Calculated properties

carbon interstitial close to the amorphous Al2O3/amorphous InGaZn4O7 interface, 1.8 Å deep in a-InGaZn4O7 from interface 1, 3 O bonded in charge state +4, 1 O + 2 Zn bonded in charge state 0 by HSE06 hybrid DFT (remark: one site in one model; one charge is only metastable; the glass itself may hold the carrier; a lower electronic state wasn't relaxed; not converged with the cell's size; its depth differs with its charge; this method missed its lab check) → (+2/0) charge transition level above the a-InGaZn4O7 VBM 3.43 eV, energy from the +2/0 transition level up to the amorphous InGaZn4O7 CBM -0.96 eV, (+2/0) charge transition level above the a-Al2O3 VBM 3.23 eV, energy from the +2/0 transition level up to the amorphous Al2O3 CBM 2.21 eV
oxygen interstitial close to the amorphous HfO2/amorphous InGaZn4O7 interface, depth of 4.0 Å in amorphous InGaZn4O7 from interface 2, 1 O neighbor(s) in charge state +2, 4 Zn neighbor(s) in charge state -2 by TASK (remark: one site in one model; the glass itself may hold the carrier; not converged with the cell's size; the same calculation in HSE06 missed its lab check) → (+2/+1) charge transition level above the a-InGaZn4O7 VBM 0.44 eV, (+1/0) charge transition level above the a-InGaZn4O7 VBM 0.59 eV